{"compound": "ordered Ba0.5Sr0.5ZrO3", "space_group": "Amm2, No. 38", "system": "biaxially strained by +2% in the (100) plane", "method": "PBEsol", "remark": "doubtful: the result may have an error that comes from the set-up or the analysis", "hole conductivity effective mass (directional harmonic mean) [m₀]": 1.395}
{"compound": "LiIn3Sb2Te2", "space_group": "P-4m2", "method": "PET-MAD-S 1.6 (machine-learned potential)", "atomic volume [Å^3/atom]": 34.0}
{"compound": "SbAlB2P4", "space_group": "P3m1, No. 156", "method": "PBEsol", "N(E) within ~0.2 eV of E_F [states/eV per atom]": 0.205}
{"compound": "intermetallic Ta2Cr", "space_group": "I4/mmm, No. 139", "method": "HSE06", "atomic volume [Å^3/atom]": 15.8}
{"compound": "intermetallic FeNi5", "space_group": "P-62m, No. 189", "method": "r2SCAN", "magnetic moment [Bohr magnetons per atom]": 1.05}
{"compound": "tetragonal LaVO4", "space_group": "I41/amd", "system": "-2% uniaxial strain along [100]", "method": "SevenNet-l3i5 (machine-learned potential)", "strain energy [meV per atom]": 2.925, "uniaxial stress (tension positive) [GPa]": -3.073}
{"compound": "CuPdLa2Sb2O2", "space_group": "P-4m2, No. 115", "method": "MACE-MPA-0 (machine-learned potential)", "remark": "without LO-TO splitting", "highest Γ-point phonon frequency [cm^-1]": 367}
{"compound": "SnB2Te4", "space_group": "I422, No. 97", "method": "r2SCAN", "theoretical electronic band gap [eV]": 0.79}
{"compound": "Cd6S2Se3Te", "space_group": "Pm", "system": "+1.6% uniaxial strain along [001], other dimensions held", "method": "PBEsol", "theoretical smallest direct gap [eV]": 0.249}
{"compound": "ordered Mg0.6Hg0.4S0.2Te0.8", "space_group": "R3m, No. 160", "system": "uniaxial strain ∥ [1-100]: +3%", "method": "PET-OMat-S (machine-learned potential)", "strain energy [meV per atom]": 3.509, "uniaxial stress (tension positive) [GPa]": 1.131}
{"compound": "intermetallic Mn2Pd4InSn", "space_group": "R-3m, No. 166", "system": "alternating spin-up and spin-down (0001) planes", "method": "r2SCAN", "remark": "doubtful: it includes the strain energy of another functional's geometry", "E − E_FM (FM-initialized reference) [meV per Mn atom]": 11.98}
{"compound": "ordered Cs0.5Rb0.5LaO2", "space_group": "P-6m2, No. 187", "system": "uniaxial strain ∥ [1-100]: -1%", "method": "PBEsol", "threshold energy for strong absorption (10 per micrometer) [eV]": 4.147, "reflectance at 589 nm [%]": 13.28, "n at 589 nm": 2.147, "extinction coefficient κ (λ = 589 nm)": 0.000, "n at 193 nm": 2.143, "extinction coefficient κ (λ = 193 nm)": 1.061}
{"compound": "BaAl2ZrO6 (barium aluminum zirconium oxide)", "space_group": "P21/c, No. 14", "system": "biaxially strained by +2.4% in the (001) plane", "method": "r2SCAN", "atomic volume [Å^3/atom]": 14.0}
{"compound": "SnSi2", "space_group": "Fm-3m", "method": "r²SCAN+SOC", "N(E) within ~0.2 eV of E_F [states/eV per atom]": 0.534, "average electron speed at the Fermi level [10⁵ m/s]": 12.04}
{"compound": "Al7NP6", "space_group": "R3m, No. 160", "method": "MACE-MPA-0 (machine-learned potential)", "G_H [GPa]": 36.59, "Young's modulus (Voigt–Reuss–Hill average) [GPa]": 97.66, "elastic tensor component C11 [GPa]": 144.0, "elastic tensor component C12 [GPa]": 82.18, "elastic tensor component C13 [GPa]": 60.45, "elastic tensor component C33 [GPa]": 192.2}
{"compound": "Cs2AuH5 (cesium gold hydride)", "space_group": "I4mm, No. 107", "system": "biaxially strained by -3% in the (001) plane", "method": "PBEsol", "hole conductivity effective mass (directional harmonic mean) [m₀]": 1.153, "strain energy [meV per atom]": 2.490, "mean in-plane stress σ_∥ (positive = tensile) [GPa]": -0.537}
{"compound": "CsLaSTe", "space_group": "R3m", "system": "-3.6% biaxial strain in the (0001) plane, other dimensions held", "method": "N12", "theoretical smallest direct gap [eV]": 1.867}
{"compound": "NaBaCdSb", "space_group": "F-43m", "method": "PBEsol", "G_H [GPa]": 12.22, "Young's modulus (Voigt–Reuss–Hill average) [GPa]": 31.97, "elastic tensor component C11 [GPa]": 44.89, "elastic tensor component C12 [GPa]": 19.21, "elastic tensor component C44 [GPa]": 11.83}
{"compound": "ordered Mg0.8Zn0.2Se0.4Te0.6", "space_group": "Cm, No. 8", "method": "PET-MAD-S 1.6 (machine-learned potential)", "bulk elastic modulus [GPa]": 41}
{"compound": "Ti3Pd2Ni2P4 (titanium palladium nickel phosphide)", "space_group": "Pm, No. 6", "system": "lattice parameters set to Zr3Pd2Ni2P4 values", "method": "PBEsol", "N(E) within ~0.4 eV of E_F [states/eV per atom]": 0.515}
{"compound": "Hg3SnS4 (mercury tin sulfide)", "space_group": "Pm-3m, No. 221", "method": "LDA", "N(E) within ~0.2 eV of E_F [states/eV per atom]": 0.170, "G_H [GPa]": 33.39, "Young's modulus (Voigt–Reuss–Hill average) [GPa]": 89.87, "elastic tensor component C11 [GPa]": 175.3, "elastic tensor component C12 [GPa]": 57.93, "elastic tensor component C44 [GPa]": 22.46}
{"compound": "ordered Mg0.25Zn0.75S0.25Te0.75", "space_group": "Amm2, No. 38", "system": "uniaxial strain ∥ [100]: +2%", "method": "TPSSh", "theoretical electronic band gap [eV]": 1.28}
{"compound": "intermetallic Fe5Pb", "space_group": "P-3m1, No. 164", "system": "in the ferromagnetic phase", "method": "WC", "magnetic moment [Bohr magnetons per atom]": 1.91}
{"compound": "intermetallic Mn7Ni3", "space_group": "C2/m, No. 12", "method": "SevenNet-l3i5 (machine-learned potential)", "remark": "not the ground state", "lowest optical-branch frequency at the BZ center (negative for an imaginary mode) [cm^-1]": 74.58}
{"compound": "trizinc diantimonide (Zn3Sb2)", "space_group": "C2/m, No. 12", "system": "biaxially strained by +1.2% in the (010) plane", "method": "PBEsol", "strain energy [meV per atom]": 1.803, "mean in-plane stress σ_∥ (positive = tensile) [GPa]": 1.091}
{"compound": "indium monoselenide (InSe)", "space_group": "C2/m, No. 12", "system": "-1.5% biaxial strain parallel to (100), zero out-of-plane strain", "method": "HSE06+D3", "theoretical electronic band gap [eV]": 2.00, "lab value": "unstrained InSe (phase not stated): band gap 1.2 eV"}
{"compound": "BePbN2 (beryllium lead nitride)", "space_group": "I-42d, No. 122", "method": "LDA", "theoretical smallest direct gap [eV]": 0.303}
{"compound": "Ti2SnPtS8 (titanium tin platinum sulfide)", "space_group": "P3m1, No. 156", "system": "biaxially strained by -2.4% in the (0001) plane", "method": "r²SCAN+rVV10", "atomic volume [Å^3/atom]": 19.7}
{"compound": "Li2UTe3", "space_group": "C2/m", "method": "HSE06", "magnetic moment [Bohr magnetons per atom]": 0.33}
{"compound": "C6H6N4O2", "space_group": "P-1, No. 2", "method": "r²SCAN+D3(BJ)-ATM", "remark": "doubtful", "CBM effective mass [m₀]": 2.71}
{"compound": "CdTiN2 (cadmium titanium nitride)", "space_group": "I41/amd, No. 141", "system": "lattice parameters set to CdHfN2 values", "method": "r2SCAN", "average nearest-neighbor distance [angstrom]": 2.140, "mean Ti-site bond distance (CN = 6) [angstrom]": 2.226}
{"compound": "Ga2GeTe", "space_group": "Aem2, No. 39", "method": "PBEsol", "E_form [eV per atom]": -0.14}